With DFT-PBEsol, we obtain for Ta2CrMo2Fe in C2/m a mean distance from Cr to its 6 nearest neighbours of 2.491 Å and a mean distance from Mo to its 6 nearest neighbours of 2.509 Å.
With DFT (r2SCAN), we obtain for chromium tetraphosphide in #15 a mean distance from Cr to its 6 nearest neighbours of 2.318 Å.
With DFT (r2SCAN), we obtain for Sr4CrMoO8 in #65 a mean distance from Cr to its 6 nearest neighbours of 1.970 Å.
Calculations on Mo4Mn5CrFe2 in #12 with DFT (r2SCAN) yield a mean distance from Cr to its 6 nearest neighbours of 2.333 Å and a mean distance from Mn to its 6 nearest neighbours of 2.336 Å.